DFT results

Calculations on CsPbI2Br [#123] with revPBE+D3 yield a formation energy of -1.47 eV per atom.